Al(C₂H₅)₂(CH₃O) adsorbate on D0₂₃-type ZrAl₃(110), Al termination by optB88-vdW//rev-vdW-DF2 (remark: the same calculation in rev-vdW-DF2 missed its lab check on binding energies; some starts fell apart, so it may be short-lived) -> harmonic free energy of adsorption at 10 Pa and 200 °C -0.62 eV, harmonic free energy of adsorption at 10 Pa and 300 °C -0.32 eV, harmonic free energy of adsorption at 10 Pa and 400 °C -0.02 eV
AlCl/NiAl(100) (Al-terminated) by r2SCAN+rVV10//rev-vdW-DF2 (remark: the same calculation in rev-vdW-DF2 missed its lab check on binding energies) -> harmonic free energy of adsorption at 10 Pa and 200 °C -1.89 eV, harmonic free energy of adsorption at 10 Pa and 300 °C -1.65 eV, harmonic free energy of adsorption at 10 Pa and 400 °C -1.42 eV
CH₂CCHNCH₂ on the (101) face of Al/Cu-terminated θ-CuAl₂ by optB88-vdW//rev-vdW-DF2 (remark: the same calculation in rev-vdW-DF2 missed its lab check on binding energies) -> harmonic free energy of adsorption at 10 Pa and 200 °C -1.23 eV, harmonic free energy of adsorption at 10 Pa and 300 °C -0.91 eV, harmonic free energy of adsorption at 10 Pa and 400 °C -0.60 eV
CH₃Br/MoSi₂(110) (tetragonal phase, Mo/Si-terminated) by r2SCAN+rVV10//rev-vdW-DF2 (remark: the same calculation in rev-vdW-DF2 missed its lab check on binding energies) -> harmonic free energy of adsorption at 10 Pa and 200 °C 0.25 eV, harmonic free energy of adsorption at 10 Pa and 300 °C 0.47 eV, harmonic free energy of adsorption at 10 Pa and 400 °C 0.68 eV
AlH₂Cl/Ni₂Al₃(101̄1) (Al-terminated) by r2SCAN+rVV10//rev-vdW-DF2 (remark: the same calculation in rev-vdW-DF2 missed its lab check on binding energies) -> harmonic free energy of adsorption at 10 Pa and 200 °C -1.20 eV, harmonic free energy of adsorption at 10 Pa and 300 °C -0.95 eV, harmonic free energy of adsorption at 10 Pa and 400 °C -0.70 eV
Co(tmeda)Cl2 adsorbed on Si-terminated CoSi2(111), tmeda: tetramethylethylenediamine by r2SCAN+rVV10//rev-vdW-DF2 (remark: the same calculation in rev-vdW-DF2 missed its lab check on binding energies; some starts fell apart, so it may be short-lived) -> harmonic free energy of adsorption at 10 Pa and 200 °C -0.76 eV, harmonic free energy of adsorption at 10 Pa and 300 °C -0.45 eV, harmonic free energy of adsorption at 10 Pa and 400 °C -0.15 eV
CHCOH adsorbate on Ir(100) by rev-vdW-DF2 (remark: this method missed its lab check on binding energies) -> harmonic free energy of adsorption at 10 Pa and 200 °C -2.98 eV, harmonic free energy of adsorption at 10 Pa and 300 °C -2.69 eV, harmonic free energy of adsorption at 10 Pa and 400 °C -2.41 eV
CH₃NCH₂ adsorbate on Pt(111) by rev-vdW-DF2 (remark: this method missed its lab check on binding energies) -> harmonic free energy of adsorption at 10 Pa and 200 °C -0.21 eV, harmonic free energy of adsorption at 10 Pa and 300 °C 0.07 eV, harmonic free energy of adsorption at 10 Pa and 400 °C 0.35 eV
Al(acac)(CH₃)₂* on Al/Ru-terminated RuAl(110), acac: acetylacetonate by r2SCAN+rVV10//rev-vdW-DF2 (remark: the same calculation in rev-vdW-DF2 missed its lab check on binding energies; the slab's lower magnetic state isn't used) -> harmonic free energy of adsorption at 10 Pa and 200 °C -1.09 eV, harmonic free energy of adsorption at 10 Pa and 300 °C -0.75 eV, harmonic free energy of adsorption at 10 Pa and 400 °C -0.42 eV
Al(CH3CH(CH2)CH3)2(iPr-amd) adsorbed on Al/Cu-terminated η2-CuAl(001) (axes b < c < a), iPr-amd: N,N'-diisopropylacetamidinate by r2SCAN+rVV10//rev-vdW-DF2 (remark: the same calculation in rev-vdW-DF2 missed its lab check on binding energies; some starts fell apart, so it may be short-lived) -> harmonic free energy of adsorption at 10 Pa and 200 °C 0.30 eV, harmonic free energy of adsorption at 10 Pa and 300 °C 0.67 eV, harmonic free energy of adsorption at 10 Pa and 400 °C 1.03 eV
Ta(CH₃O)₅(ads) on nitrogen-terminated ε-TaN(101̄1) by r2SCAN+rVV10//rev-vdW-DF2 (remark: the same calculation in rev-vdW-DF2 missed its lab check on binding energies; some starts fell apart, so it may be short-lived) -> harmonic free energy of adsorption at 10 Pa and 200 °C -3.34 eV, harmonic free energy of adsorption at 10 Pa and 300 °C -2.96 eV, harmonic free energy of adsorption at 10 Pa and 400 °C -2.59 eV
SiI₃OCH₃ on the Si-terminated ZrSi₂(021) surface (axes c < a < b) by rev-vdW-DF2 (remark: this method missed its lab check on binding energies) -> harmonic free energy of adsorption at 10 Pa and 200 °C 0.54 eV, harmonic free energy of adsorption at 10 Pa and 300 °C 0.83 eV, harmonic free energy of adsorption at 10 Pa and 400 °C 1.10 eV